DFT results

* alpha-Al2O3 in R-3c, F on O's site, charge -1: r2SCAN Bader charge of Al (one atom 1.6 Å from the defect's centre) 1.84 e, Bader charge of Al (one atom 1.8 Å from the defect's centre) 2.51 e, Bader charge of Al (one atom 2.2 Å from the defect's centre) 2.45 e, Bader charge of Al (one atom 2.4 Å from the defect's centre) 1.89 e, Bader charge of O (one atom 2.5 Å from the defect's centre) -1.67 e, Bader charge of O (mean over 3 atoms 2.6 Å from the defect's centre) -1.66 e